* CrFeO₆Sr₄ (space group C2/m), uniaxially strained by -0.8% along [001]: MACE-MPA-0 (machine-learned potential) E(ε) − E(0) 0.383 meV atom⁻¹, uniaxial normal stress (compression negative) -0.841 GPa
* Fe₃Ni₇PdPt (space group Pmmm), applied [010]–[001] shear of +5.4%: SevenNet-l3i5 (machine-learned potential) E(ε) − E(0) 11.05 meV atom⁻¹, shear stress σs 5.595 GPa
* Na₂O (sodium oxide) (space group Fd-3m), (111) plane strained biaxially by +2%: PET-OMAD-S+D3(BJ) (machine-learned potential) E(ε) − E(0) 2.699 meV atom⁻¹, mean in-plane stress σ∥ (positive = tensile) 0.494 GPa
* MgS₂Zn (space group P-4m2), (001) plane strained biaxially by +1.5%: vdW-DF3-opt2 E(ε) − E(0) 1.968 meV atom⁻¹, mean in-plane stress σ∥ (positive = tensile) 0.996 GPa
* SrRu2O6 (space group P-31m), -0.75% biaxial strain in the (11-20) plane: N12 E(ε) − E(0) 0.833 meV atom⁻¹, mean in-plane stress σ∥ (positive = tensile) -0.981 GPa
* AlMg₂Ni (space group P6₃/mmc), uniaxially strained by -1.5% along [1-100]: PET-OMat-S (machine-learned potential) E(ε) − E(0) 1.237 meV atom⁻¹, uniaxial normal stress (compression negative) -1.613 GPa
* ZrGeO₄ (zirconium germanate) (space group P4/nbm), biaxially strained by +2% in the (001) plane, cell otherwise fixed: PET-OMAD-S (machine-learned potential) E(ε) − E(0) 12.53 meV atom⁻¹, mean in-plane stress σ∥ (positive = tensile) 9.376 GPa
* BiPS₆Sn (space group R3), (0001) plane strained biaxially by -1.5%: r2SCAN+D3(BJ) E(ε) − E(0) 4.059 meV atom⁻¹, mean in-plane stress σ∥ (positive = tensile) -1.960 GPa
* MoRh₈ (space group I4/mmm), biaxially strained by -3% in the (001) plane, cell otherwise fixed: GFN1-xTB (tight binding) E(ε) − E(0) 35.38 meV atom⁻¹, mean in-plane stress σ∥ (positive = tensile) -14.34 GPa
* HfS₃SeTi (space group Pm), (100) plane strained biaxially by +0.5%: r2SCAN+D3(BJ) E(ε) − E(0) 0.485 meV atom⁻¹, mean in-plane stress σ∥ (positive = tensile) 0.858 GPa
* MnTe (manganese telluride) (space group P6₃/mmc), (0001) plane strained biaxially by +2%: MACE-MPA-0 (machine-learned potential) E(ε) − E(0) 4.182 meV atom⁻¹, mean in-plane stress σ∥ (positive = tensile) 1.385 GPa
* β′-RuTa, under uniaxial strain of +1.5% in the [001] direction, other dimensions fixed: PET-OMat-S (machine-learned potential) E(ε) − E(0) 3.814 meV atom⁻¹, uniaxial normal stress (compression negative) 5.055 GPa